Calculated properties

At the vdW-DF-cx level, Sb2 Sc3 Se1 (Immm, orthorhombic) (remark: doubtful: it includes the strain energy of another functional's geometry) shows a formation energy of -1.22 eV per atom. According to r2SCAN+rVV10, Pb2 Se1 Sn3 Te4 (C2/m, monoclinic) (remark: doubtful: it includes the strain energy of another functional's geometry) has a formation energy of -0.40 eV per atom. At the GGA-PBEsol level, TiSnO4 (I-4m2) shows a formation energy of -2.35 eV per atom. According to optB88-vdW, Au1 Cu1 Ga1 In1 Se2 Te2 (P1, triclinic) has a formation energy of -0.27 eV per atom. At the MACE-MPA-0 (machine-learned potential) level, Al1 Hf2 Pt3 (R-3m, rhombohedral) shows a formation energy of -0.94 eV per atom. At the HSE level, Ir1 Sb1 Ti6 (Pm-3, cubic) shows a formation energy of -0.53 eV per atom. According to vdW-DF2, Sn3CdSSe3 (R3m) (remark: doubtful: the cell's symmetry or starting geometry may have kept it from a lower structure) has a formation energy of -0.51 eV per atom. At the PET-MAD-S 1.6 (machine-learned potential) level, TiReSn2S8 (C2/m) shows a formation energy of -0.71 eV per atom. At the BEEF-vdW level, TiMo5Si4 (P4/mmm) shows a formation energy of -0.14 eV per atom. According to GGA-PBEsol, Cu3 S4 Sc1 (Cmmm, orthorhombic) has a formation energy of -0.66 eV per atom. According to MACE-MPA-0 (machine-learned potential), Nb3Cu2AuZn6 (Cmmm) has a formation energy of -0.13 eV per atom. At the GGA-PBEsol level, Al2 Rh1 Ru2 Ti1 (Cmmm, orthorhombic) shows a formation energy of -0.84 eV per atom. According to rSCAN, Au1 Hf3 (Pm-3n, cubic) (remark: doubtful: it includes the strain energy of another functional's geometry) has a formation energy of -0.30 eV per atom. At the LDA level, MgCN2 (R-3m) (remark: doubtful: it includes the strain energy of another functional's geometry) shows a formation energy of -0.81 eV per atom. Measurements on MgCN2 (R-3m) find a formation enthalpy of -60.3 kcal/mol (298 K). At the PET-MAD-S 1.6 (machine-learned potential) level, ordered In0.2Ga0.2Al0.6As (R3m, rhombohedral) shows a formation energy of -0.52 eV per atom. At the GGA-PBEsol level, Au1 In5 (P4/mmm, tetragonal) shows a formation energy of -0.05 eV per atom. According to r²SCAN, Au2 La1 Rh1 (I4/mmm, tetragonal) has a formation energy of -0.62 eV per atom. At the MACE-MPA-0 (machine-learned potential) level, As4 B1 N1 Sb4 (I-4, tetragonal) shows a formation energy of 0.26 eV per atom. At the GGA-PBEsol level, Ca4 F1 H7 (P-43m, cubic) shows a formation energy of -1.00 eV per atom. At the HSE level, Ga4 Ta1 V3 (Cm, monoclinic) shows a formation energy of -0.27 eV per atom. According to SevenNet-0 (machine-learned potential), Mg3TiIr4 (P4/mmm) has a formation energy of -0.58 eV per atom. At the SCAN+rVV10 level, Se1 V2 (P4/nmm, tetragonal) shows a formation energy of -0.50 eV per atom. At the LDA level, MoO3 (R-3c) (remark: doubtful: it includes the strain energy of another functional's geometry) shows a formation energy of -2.21 eV per atom. In the lab, MoO3 (molybdite, Pnma) shows a formation enthalpy of -745.2 kJ/mol (298.15 K). At the HSE level, Sc3Se2S (Cmcm) shows a formation energy of -1.83 eV per atom. At the MACE-MPA-0 (machine-learned potential) level, Pt1 Ta1 (Amm2, orthorhombic) shows a formation energy of -0.52 eV per atom. According to r²SCAN, Br5 I1 In1 Na2 Y1 (P1, triclinic) has a formation energy of -1.77 eV per atom. According to GGA-PBEsol, Ba1 O4 Pb3 (I4mm, tetragonal) (remark: doubtful: it relaxed to a cell whose proportions differ from the given one's by over 8%) has a formation energy of -1.47 eV per atom. At the GGA-PBEsol level, Ca1 Pt2 Y1 (P4/mmm, tetragonal) shows a formation energy of -1.02 eV per atom. According to PET-OMat-S (machine-learned potential), VWRhPt (Pmmm) has a formation energy of -0.35 eV per atom. According to SOGGA, La1 Ni2 Si1 (Pmmn, orthorhombic) has a formation energy of -0.68 eV per atom. According to HSE, Ag1 F6 K2 Na1 (Fm-3m, cubic) (remark: doubtful: a missing or small moment may come from starting with too little spin, or none) has a formation energy of -2.03 eV per atom. At the HSE level, Ca6 S6 Se2 Sn1 (Fm-3m, cubic) shows a formation energy of -1.90 eV per atom.